First-principles data

wurtzite AlN in P63mc, Mg on Al's site next to Zr on Al's site, charge -1, spin 1/2, about Cs symmetry, nucleus: Al with 4 N at 1.83 to 1.90 Å, 3.13 Å from the atom with the most spin, mean of 2 alike
functional: PBEsol on HSE06 geometries
remark: the isotropic part lacks core polarization
isotropic hyperfine parameter a for ²⁷Al: 5.35 MHz
²⁷Al anisotropic hyperfine constant b (A∥ = a + 2b): 1.10 MHz

hydroxylated monoclinic HfO2(-111), with 2.3 terminal OH and 2.3 bridging OH per nm², O atom (in HOZn; bonded to H and Zn, and to Hf of the surface) of the adsorbed product of the step O-ZnEt* + H2O → O-Zn(OH)* + C2H6 (earlier: ZnEt2 binds at O-H and loses Et as C2H6), coverage 0.76 per nm²
functional: r2SCAN ΔSCF on r2SCAN+rVV10 geometries
remark: its lab check passed, but had no case like this; the product may have lower forms
BE(O 1s) relative to E_vac of the surface prior to adsorption (single-line experimental calibration): 536.82 eV
O 1s binding energy shift relative to the substrate peak: 1.61 eV
initial-state contribution to the O 1s core-level shift relative to the substrate peak: 0.51 eV
final-state (screening) contribution to the O 1s binding energy shift from the substrate line: 1.10 eV

non-crystalline InGaZnO4, reaction Zn-O + NH3 → Zn-NH2 + H-O of one molecule with one Zn-O bond, at one 1.97 Å bond picked as typical, with the attacked Zn bonded to 5 O, and the leaving O to 1 Ga, 1 Zn and 1 In at angles of 99° and 126° to the bond
functional: rev-vdW-DF2 on r2SCAN+rVV10 geometries
remark: barely checked against measurements; a learned potential made the glass; other bonds change too; probably about 0.2 eV too low, to judge by coupled cluster on molecules; the search is unsure in glasses with a metal; includes the molecule's move from another atom, where it may react more easily; the attacked bond doesn't fully break
E_a (from the molecule's lowest state next to the bond): 1.32 eV

initially bare Si(100), with buckled dimers (p(2×2)), after adding 10.2 Cl per nm², one impact of a neutral 25 eV Kr atom, incident along the normal, aimed at a point 0.1 Å from the highest Si atom, on a line that passes 1.85 Å from Cl 1.0 Å above the top and 0.10 Å from Si at the top, slab at 0 K, depths below the host's highest atom, negative above it
functional: r2SCAN molecular dynamics
remark: one trajectory, not a mean
projectile–nearest-atom separation at 77.1 fs: 2.28 Å
projectile–nearest-atom separation at 119.1 fs: 3.28 Å
projectile–nearest-atom separation at 245.1 fs: 3.49 Å
projectile–nearest-atom separation at 371.1 fs: 3.17 Å
projectile–nearest-atom separation at 497.1 fs: 3.86 Å
projectile–nearest-atom separation at 623.1 fs: 4.21 Å

boundary diffusion of F along the commensurate (coincidence) Cu(111)/3C-SiC(111) interface, Si termination, matched at 13:9 surface cells, rotated by 13.9°, SiC strained by -1.4% and -1.4%
functional: DFT (r2SCAN)
remark: this method missed its lab check; an idealized interface
ΔE_sub of F relative to the most stable F state there: 0.00 eV
ΔE(F_Cu–V_Cu) vs. the lowest-energy F configuration there: 0.39 eV
relative energy of interstitial F, referenced to the most stable F state there: 1.01 eV

γ-polytype InSe (R3m) where Br occupies 6.25% of the Se sites, dopant density 1.1 × 10²¹ cm⁻³, bulk layered crystal, periodic array of neutral dopants, site beside 3 In (in its layer's upper half, along z), at the undoped r2SCAN+rVV10 lattice, site symmetry 3m, no spin-orbit coupling
functional: LAK on r2SCAN+rVV10 geometries
remark: not checked against measurements; another form is close in energy, and other methods may prefer it; its carriers are neither clearly free nor bound; the conduction band edge is ill-defined
doping-induced shift ΔE of the lowest sublevel of the split CB edge for minority-spin electrons: -0.063 eV
minority-spin CB edge spectral weight in the lowest split component: 83 %
change in energy with doping of the next-to-lowest level split from the bottom of the conduction band, for minority spin: 0.183 eV
minority-spin spectral weight of the second-lowest level of the split conduction band edge: 16 %

bixbyite In2O3 in Ia-3, cubic, (O_i + Sn_In) complex, in its lowest form at each charge
functional: hybrid DFT (HSE06)
remark: not checked against measurements
ΔV_rel (q = -1, E_F = E_V): 5.7 Å^3
relaxation volume in charge state -1 with the Fermi level at the conduction band minimum: -0.2 Å^3
min. slope of formation energy vs. (001) biaxial tensile strain across orientational variants of the defect, q = -1, E_F = VBM: -69 meV/%
maximum dE_f/dε over defect orientations for biaxial tensile strain in the (001) plane, q = -1, E_F at the VBM: -58 meV/%
lowest slope of formation energy vs. tensile strain among defect orientations, uniaxial stress along [110], charge -1, Fermi level at the valence band maximum: -59 meV/%
maximum strain derivative of the defect formation energy over orientations, uniaxial tension along [110], charge state -1, Fermi level at the VBM: 20 meV/%

clean Ge(001)-2×1 at an in-plane strain of −1.5%, reaction SiH3CH3(g) → SiH2CH3* + H* (dissociative adsorption) at the two atoms of one dimer (bare Ge and bare Ge), 2.48 nm² cell
functional: transition-state theory on r2SCAN+rVV10
remark: this method missed its lab check on barriers
log10 of the rate in s⁻¹ per unoccupied site for gas-phase reactant at 1 Torr crossing the barrier at 300 °C: 0.4
log10 of the rate in s⁻¹ per unoccupied site for gas-phase reactant at 1 Torr crossing the barrier at 400 °C: 0.6
log10 of the rate in s⁻¹ per unoccupied site for gas-phase reactant at 1 Torr crossing the barrier at 500 °C: 0.8
lg(k/s⁻¹), adsorbed state → TS, at 300 °C: 6.8
lg(k/s⁻¹), adsorbed state → TS, at 400 °C: 7.6
lg(k/s⁻¹), adsorbed state → TS, at 500 °C: 8.2

NiCl2(10-14), ligand transfer Cl* + H(Me2amd) → Me2amd* + HCl (Me2amd = N,N'-dimethylacetamidinate), which hands Me2amd to a top Ni atom (originally bonded to 5 Cl), 1.44 nm² cell
functional: r2SCAN+rVV10
remark: the saddle may be that of another motion
QTAIM charge of the reacting Cl atom in the transition state: -0.32 e
QTAIM charge of the reacting H atom in the transition state: 0.35 e

shorted capacitor of tetragonal (P4mm) BaTiO3 (001) between Ru(0001) electrodes, 11 cation planes thick, ending in BaO, hcp Ru strained to fit the film, single domain
functional: r2SCAN+rVV10
remark: not checked against measurements; an interface reacted
out-of-plane polarization at the film center normalized to the bulk value: 104 %

Mo(110)-(2×1)-O (θ = 1/2, 3-fold hollow sites), N atom (in C3H8N; bonded to 2 C, and to 2 Mo of the surface) of reacted Zr(NEtMe)4 (split into C9H24N3Zr (on Mo and O) and C3H8N (on Mo)), coverage 0.55 per nm²
functional: r2SCAN ΔSCF on r2SCAN+rVV10 geometries
remark: its lab check passed, but had no case like this; other products may be lower
N 1s BE (vs. E_F, one-point calibration to experiment): 398.11 eV

gaseous Mo(CO)3(NH3), name: amminetricarbonylmolybdenum
functional: binary-encounter-Bethe (BEB) theory on G0W0 levels//ωB97X-D3(BJ)
remark: not checked against measurements
total EI cross section (8 eV): 0.371 Å²
total EI cross section (10 eV): 1.62 Å²
total EI cross section (12 eV): 2.72 Å²
total EI cross section (15 eV): 4.51 Å²
total EI cross section (20 eV): 8.45 Å²
total EI cross section (30 eV): 14.1 Å²

dissociation of adsorbed ZrCl4 into ZrCl3* and Cl* on Al-terminated ZrAl3(110) (D0₂₃ structure)
functional: optB88-vdW//rev-vdW-DF2
remark: the same calculation in rev-vdW-DF2 missed its lab check
activation energy from the adsorbed reactant: 0.95 eV
apparent activation energy relative to the gas-phase reactant: -1.48 eV

interstitial O near the interfaces of Hf0.5Zr0.5O2 on an interfacial SiO2 layer on Si(001), 4.6 Å into the amorphous Hf0.5Zr0.5O2 from interface 3, the second interface of SiO2 with Hf0.5Zr0.5O2, bonded to 1 Hf + 2 Zr at charge -2, Fermi level at the VBM of Si, against O2 molecules
functional: DFT (r2SCAN)
remark: one site in one model; not converged with the cell's size; not checked against measurements
ΔE_f, charge state -2: -3.48 eV

near-interfacial V_Si center in a Si3N4-on-Si(111) stack, 0.7 Å into the Si from interface 1, at a site bonded to 1 N + 3 Si, Fermi level at the VBM of Si, against Si
functional: hybrid DFT (HSE06)
remark: one site in one model; not checked against measurements
ΔE_f, charge state -2: 6.03 eV

the reaction cyclo[CH(O)CHCHCH2CHCH]* → cyclo[CH(O)CHCHCHCHCH]* + H* on Rh(100)
functional: r2SCAN+rVV10//rev-vdW-DF2
remark: not checked against measurements
ΔE_r (each adsorbed species calculated separately): -0.51 eV